Compound	Space group	Case	Theory	Remark	Theoretical band gap E_g [eV]
pyrochlore Tm2Pt2O7	-	-	HSE06	4f levels left out	3.33
SrIn2(P2S6)2	No. 3	-	r²SCAN+rVV10	-	2.13
Gd4O3(O2)3	No. 8	-	HSE06	-	4.64
Cs2SrTaO3F3	No. 160	-	r2SCAN	-	5.46
KGd3O2NI3	No. 69	-	HSEsol	-	3.15
caesium tungstate	No. 5	-	r²SCAN+rVV10	-	5.34
Cu2SiTeSe2	No. 9	-	r²SCAN+rVV10	-	0.92
Mo8TcBi	No. 63	spin polarisation off	r²SCAN+rVV10	-	0.00
IrPS	No. 198	-	r²SCAN+rVV10	-	2.05
Ba2AgSb	Fm-3m	-	HSE06	-	0.48
PbV2O7	No. 4	-	r²SCAN+U	-	2.62
rubidium perrhenate	No. 62	-	r²SCAN+rVV10	-	4.88